r2SCAN gives tetragonal AlPSe₄ (I4̄) a mean electron effective mass of 0.66 electron masses.